First-principles data

Sc substituting for Mo (next to 4 S and 2 Se) in Mo3ReS4Se4 (space group Imm2) (1 in 6) was studied in rVV10 (remark: doubtful: the average over energy may be far from the value at the Fermi level itself, and can even change the other way), where its D(E) averaged from about 0.4 eV below to about 0.4 eV above EF equals 0.234 states/eV per atom. Within DFT-r2SCAN, Lu substituting for Zr in rocksalt zirconium(III) nitride (1 in 27) is found to have a D(E) averaged from about 0.4 eV below to about 0.4 eV above EF of 0.301 states/eV per atom. Within DFT-PBEsol, a neutral Ir interstitial in Na2IrF6 (space group P-31m) (27-atom cell) is found to have a D(E) averaged from about 0.4 eV below to about 0.4 eV above EF of 0.052 states/eV per atom, a net spin magnetic moment per cell of 0.000 μ_B and a largest atomic spin magnetic moment of 0.000 μ_B. Within DFT-PBEsol, Ru3Co4Ge2Si2 (space group P3m1) is found to have a D(E) averaged from about 0.4 eV below to about 0.4 eV above EF of 1.003 states/eV per atom, a spin polarisation in the vicinity of the Fermi level of -11.52 % and a largest atomic spin magnetic moment of 1.294 μ_B.